Computed values

ordered VSe1.75S0.25 (#156), spin polarisation off / LDA / calculated E_g: 0.00 eV
In2GeTe4 (I-4m2) / PET-MAD-S 1.6 (machine-learned potential) / formation enthalpy: -0.19 eV atom⁻¹